Simulation summary

We ran Stillinger-Weber (force field) on CdHgZn2Te4 (space group I-4) (remark: without LO-TO splitting) and found that its highest Γ-point phonon frequency is 264 1/cm.
We ran DFT (PBE) on Mn₂PF (space group R-3m) (remark: doubtful) and found that its m_h* (harmonic average over directions) is 1.458 m_e.
We ran DFT (PBE) on an atomically thin sheet of CoNiBr₄ (in-plane ε_xx = ε_yy = +2.25%) and found that its largest single-site spin moment (m_max) is 2.420 μB and its average in-plane stress (tensile positive) is 1.106 N/m.
We ran DFT (PBEsol) on ordered Ge₀.₅Si₀.₅O₂ (space group P2₁) (remark: doubtful) and found that its mean nearest-neighbor separation is 1.678 angstrom, its d_min(Ge–first shell) is 1.759 angstrom and its distance from germanium to the furthest atom in its first coordination sphere is 1.772 angstrom.
When TaWMo (space group Fmm2) (-3% strain applied along the [100] axis) is calculated with DFT (PBE), the electronic density of states near the Fermi level (within about 0.2 eV) is 0.482 states/eV per atom, the average Fermi velocity is 7.645 10⁵ m/s, the strain energy E_s is 16.95 meV/atom and the uniaxial stress σ (positive in tension) is -10.58 GPa.
We ran DFT (PBE) on In₃AsSb₂ (space group I4/mmm) (under biaxial strain of -1.5% in the (001) plane) and found that its volume per atom is 27 Å³ per atom.
When an atomically thin sheet of TaS₂ (in-plane ε_xx = ε_yy = +4%) is calculated with DFT (r2SCAN), the electronic density of states near the Fermi level (within about 0.2 eV) is 0.836 states/eV per atom, the strain energy E_s is 51.28 meV/atom and the average in-plane stress (tensile positive) is 5.849 N/m.
When ordered NbS₀.₇₅SeTe₀.₂₅ (space group P3m1) is calculated with DFT (LDA) (remark: doubtful: it includes the strain energy of another functional's geometry), the formation energy from the elements is -0.9 eV atom⁻¹.
We ran DFT (LDA) on Pb₂Mn₂Te₅ (space group P-3m1) and found that its electronic density of states near the Fermi level (within about 0.2 eV) is 0.399 states/eV per atom, its spin polarisation of the electronic states near the Fermi level is 59.15 % and its largest single-site spin moment (m_max) is 3.793 μB.
We ran DFT (LDA) on DyY (space group P-6m2) (+1.6% strain applied along the [0001] axis) and found that its lattice constant a is 3.466 angstrom, its c-axis lattice parameter is 5.589 angstrom, its density ρ is 7.179 g/cm^3, its mean nearest-neighbor separation is 3.437 angstrom, its d_min(Dy–first shell) is 3.437 angstrom and its distance from dysprosium to the furthest atom in its first coordination sphere is 3.466 angstrom.
We ran PET-MAD-S 1.6 (machine-learned potential) on ordered Cd₀.₂₅Zn₀.₇₅S₀.₅Te₀.₅ (space group Amm2) (atomic ordering with Imm2 symmetry) and found that its formation energy from the elements is -0.7 eV atom⁻¹.
When HfNbO4 (space group Pmmn) is calculated with DFT (LDA) (remark: doubtful), the electronic density of states near the Fermi level (within about 0.4 eV) is 0.510 states/eV per atom.